Experiment gives Co2GeMn (Fm-3m) at ambient pressure an ordered moment of 3.61 μB (for Mn, spin moment, neutron scattering). When Heusler Co2GeMn (under 7.5 GPa pressure) is calculated with HSE06 hybrid DFT, the density of states within about 0.2 eV of the Fermi level is 0.311 states/eV per atom, the spin polarisation near the Fermi level is 7.32 % and the largest spin moment on one atom is 3.560 μB.
When AgSn2 in Fm-3m (-0.8% biaxial strain in the (111) plane) is calculated with WC (remark: doubtful), the density of states within about 0.2 eV of the Fermi level is 0.525 states/eV per atom and the mean Fermi velocity is 10.19 10⁵ m/s.
When CaGeRh3Sn in P-6m2, no. 187 is calculated with N12-SX (remark: doubtful), the density of states within about 0.2 eV of the Fermi level is 0.331 states/eV per atom.
We ran DFT (PBEsol) on ZrRuZn in P-62m and found that its density of states within about 0.2 eV of the Fermi level is 0.684 states/eV per atom, its shear modulus (Hill average) is 49.87 GPa, its Young's modulus (Hill average) is 135.7 GPa, its elastic constant C11 is 240.6 GPa, its elastic constant C12 is 152.1 GPa and its elastic constant C13 is 125.8 GPa.
We ran SOGGA11 on BaCaCuGa in R3m and found that its density of states within about 0.2 eV of the Fermi level is 0.770 states/eV per atom and its mean Fermi velocity is 2.683 10⁵ m/s.
We ran HSE06 hybrid DFT on Sr2Y in R-3m, no. 166 (keeping the Sr2Ca lattice) and found that its density of states within about 0.2 eV of the Fermi level is 1.959 states/eV per atom and its mean Fermi velocity is 2.036 10⁵ m/s.
When LuMgNi2P2 in P-3m1, no. 164 (keeping the MgLaNi2P2 lattice) is calculated with DFT (PBEsol), the density of states within about 0.2 eV of the Fermi level is 0.585 states/eV per atom, the Drude plasma energy (mean over directions) is 3.979 eV, the Drude plasma energy (in the basal plane) is 4.052 eV, the Drude plasma energy (along c) is 3.830 eV, the resistivity times mean free path, ρλ (mean over directions) is 13.11 10⁻¹⁶ Ω m² and the resistivity times mean free path, ρλ (in the basal plane) is 13.81 10⁻¹⁶ Ω m².
When SnGe7C2 in I-4m2 (+1% biaxial strain in the (100) plane) is calculated with r2SCAN meta-GGA (remark: doubtful), the density of states within about 0.2 eV of the Fermi level is 0.145 states/eV per atom.
We ran optB86b-vdW on BiNY2 in P4/nmm, no. 129 and found that its density of states within about 0.2 eV of the Fermi level is 0.103 states/eV per atom.
We ran MS2 on BCuRh2Sc in P4/mmm, no. 123 and found that its density of states within about 0.2 eV of the Fermi level is 0.317 states/eV per atom.
We ran HSE03 on PdY in Cmcm, no. 63 (uniaxial strain ε = +1.2% along [010]) and found that its density of states within about 0.2 eV of the Fermi level is 0.598 states/eV per atom, its mean Fermi velocity is 5.150 10⁵ m/s, its energy relative to the unstrained cell is 0.767 meV/atom and its uniaxial stress, positive in tension is 0.911 GPa.
When CPbY3 in Pm-3m, no. 221 is calculated with WC, the density of states within about 0.2 eV of the Fermi level is 0.448 states/eV per atom.
We ran rev-vdW-DF2 on CoFe2Pt3 in C2/m, no. 12 and found that its density of states within about 0.2 eV of the Fermi level is 0.890 states/eV per atom, its spin polarisation near the Fermi level is -55.40 % and its largest spin moment on one atom is 2.995 μB.
When La4SnGe3 in Cm (-3% biaxial strain in the (010) plane, other dimensions held) is calculated with SCAN, the density of states within about 0.2 eV of the Fermi level is 0.824 states/eV per atom.
When Ge2Y3 in R-3m, no. 166 is calculated with rVV10, the density of states within about 0.2 eV of the Fermi level is 1.274 states/eV per atom, the elastic constant C11 is 42.09 GPa, the elastic constant C12 is 30.13 GPa, the elastic constant C13 is 34.91 GPa, the elastic constant C33 is 60.02 GPa and the elastic constant C44 is 5.16 GPa.
We ran AM05 on Ca2Ag3Au in R-3m and found that its density of states within about 0.2 eV of the Fermi level is 0.619 states/eV per atom.